Calculated properties

formula & case & method & remark & result \\
\hline
clean Ru(0001) surface & inhibitor layer of 2,2,6,6-tetramethyl-3,5-heptanedione (enol) (bound by Hthd → C11H19O2* + ½ H2), 1.57 nm² supercell & rev-vdW-DF2//r2SCAN+rVV10 & r2SCAN+rVV10 missed its lab check on layers' densities and losses & reaction energy per newly adsorbed molecule as the surface density rises from 0 to 0.6 molecules/nm² -1.93 eV; reaction energy per newly adsorbed molecule as the surface density rises from 0.6 to 1.3 molecules/nm² -1.55 eV; reaction energy per newly adsorbed molecule as the surface density rises from 1.3 to 1.9 molecules/nm² 0.03 eV; reaction energy per newly adsorbed molecule as the surface density rises from 1.9 to 2.5 molecules/nm² 1.88 eV \\
bare W(110) surface & ordered monolayer of the alkyne C12H5F17 (R-C≡CH → RCC* + ½ H2, R = 1H,1H,2H,2H-perfluorodecyl) & BEEF-vdW on rev-vdW-DF2 geometries & not checked against measurements; a small difference, which magnifies errors & energy change per molecule added on taking the packing density from 2.36 to 2.83 per nm² (negative if energy is released) -4.2 eV; energy change per molecule added on taking the packing density from 2.83 to 3.54 per nm² (negative if energy is released) -5.2 eV \\
amorphous SiO$_2$ with 4.1 OH/nm² & inhibitor layer of chlorotrimethylsilane (bound by SiMe3Cl + H* → SiC3H9* + HCl), 1.45 nm² supercell & r2SCAN+rVV10 & this method missed its lab check on layers' densities and losses; one patch of a glass that a learned potential made; the slab has a lower form; this layer may not form & reaction energy per newly adsorbed molecule as the surface density rises from 0 to 0.7 molecules/nm² -0.34 eV; reaction energy per newly adsorbed molecule as the surface density rises from 0.7 to 1.4 molecules/nm² -0.32 eV; reaction energy per newly adsorbed molecule as the surface density rises from 1.4 to 2.1 molecules/nm² -0.09 eV; reaction energy per newly adsorbed molecule as the surface density rises from 2.1 to 2.8 molecules/nm² 0.06 eV; reaction energy per newly adsorbed molecule as the surface density rises from 2.8 to 3.4 molecules/nm² 0.27 eV \\
bare Mo(110) & inhibitor layer of diethyl sulfide (bound by Et2S → C2H5S* + C2H5*), 1.54 nm² cell & RPBE//r2SCAN+rVV10 & r2SCAN+rVV10 missed its lab check on layers' densities and losses & reaction energy per newly adsorbed molecule as the surface density rises from 0 to 0.7 molecules/nm² -2.16 eV; reaction energy per newly adsorbed molecule as the surface density rises from 0.7 to 1.3 molecules/nm² -1.91 eV; reaction energy per newly adsorbed molecule as the surface density rises from 1.3 to 2 molecules/nm² -1.36 eV; reaction energy per newly adsorbed molecule as the surface density rises from 2 to 2.6 molecules/nm² -0.99 eV; reaction energy per newly adsorbed molecule as the surface density rises from 2.6 to 3.3 molecules/nm² 1.66 eV \\
alpha-phase Al$_2$O$_3$ with a clean exposed (0001) plane & ordered monolayer of the thiol C6H6S (R-SH → RS* + H*, R = phenyl, H* on a surface anion) & BEEF-vdW on rev-vdW-DF2 geometries & not checked against measurements; a small difference, which magnifies errors & energy change per molecule added on taking the packing density from 2.56 to 3.41 per nm² (negative if energy is released) -0.9 eV; energy change per molecule added on taking the packing density from 3.41 to 5.11 per nm² (negative if energy is released) -0.2 eV \\
bare Cu(111) surface & ordered monolayer of the amine C6H7N (R-NH2 → RNH2*, R = phenyl) & rev-vdW-DF2 & not checked against measurements; a small difference, which magnifies errors; at one density or more, not every molecule is bonded to the surface & energy change per molecule added on taking the packing density from 3.64 to 4.55 per nm² (negative if energy is released) -0.8 eV; energy change per molecule added on taking the packing density from 4.55 to 5.21 per nm² (negative if energy is released) 0.5 eV \\
HfO$_2$(001) (monoclinic, clean surface) & ordered monolayer of the thiol C10H5F17S (R-SH → RS* + H*, R = 1H,1H,2H,2H-perfluorodecyl, H* on a surface anion) & BEEF-vdW on rev-vdW-DF2 geometries & not checked against measurements; a small difference, which magnifies errors & energy change per molecule added on taking the packing density from 1.90 to 2.53 per nm² (negative if energy is released) -1.9 eV; energy change per molecule added on taking the packing density from 2.53 to 3.79 per nm² (negative if energy is released) -1.5 eV \\
bare rutile TiO2(110) & ordered monolayer of the thiol C8H18S (R-SH → RS* + H*, R = octyl, H* on a surface anion) & rev-vdW-DF2 & not checked against measurements; sensitive to the slab's thickness; a small difference, which magnifies errors; at one density or more, protons moved, so the layer isn't quite the equation's product & energy change per molecule added on taking the packing density from 2.61 to 3.49 per nm² (negative if energy is released) -1.3 eV \\
TiN(100) (clean surface) & inhibitor layer of 1,2-ethanedithiol (bound by ethanedithiol → C2H5S2* + ½ H2), 1.78 nm² supercell & RPBE//r2SCAN+rVV10 & r2SCAN+rVV10 missed its lab check on layers' densities and losses; its electronic state is in doubt & reaction energy per newly adsorbed molecule as the surface density rises from 3.4 to 3.9 molecules/nm² 0.99 eV \\
amorphous Si$_3$N$_4$ with 4.3×10¹⁴ cm⁻² NH$_2$ and 4.3×10¹⁴ cm⁻² NH & inhibitor layer of methanesulfonic acid (bound by MeSO3H + NH2* → CH3SO3* + NH3), 1.16 nm² supercell & HSE06-D3(BJ)//r2SCAN+rVV10 & r2SCAN+rVV10 missed its lab check on layers' densities and losses; one patch of a glass that a learned potential made; the slab has a lower form & reaction energy per newly adsorbed molecule as the surface density rises from 0 to 0.9 molecules/nm² -1.19 eV; reaction energy per newly adsorbed molecule as the surface density rises from 0.9 to 1.7 molecules/nm² -1.09 eV; reaction energy per newly adsorbed molecule as the surface density rises from 1.7 to 2.6 molecules/nm² -0.88 eV; reaction energy per newly adsorbed molecule as the surface density rises from 2.6 to 3.4 molecules/nm² -0.89 eV; reaction energy per newly adsorbed molecule as the surface density rises from 3.4 to 4.3 molecules/nm² -0.03 eV \\